DFT results

Measurements on unstrained AlSb (zincblende, F-43m) find a smallest direct gap of 2.39 eV (at zone centre, extrapolated to 0 K). Calculations on AlSb (F-43m) (+1.5% biaxial strain in the (110) plane, other dimensions held) with DD-PBE0 yield a calculated smallest direct gap of 1.686 eV.
With r²SCAN, we obtain for rhombohedral InGa₄Al₂P₇ (R3m, No. 160) a calculated smallest direct gap of 1.730 eV.
With revTPSS, we obtain for tetragonal Lu₂ZrIn (P4/mmm, No. 123) a density of states within about 0.2 eV of the Fermi level of 0.919 states/eV per atom and a mean Fermi velocity of 3.413 10⁵ m/s.
With rev-vdW-DF2, we obtain for hexagonal tungsten carbide (P6̄m2, No. 187) (+2.4% uniaxial strain along [0001]) (remark: without LO-TO splitting) a highest zone-center phonon of 591 cm-1.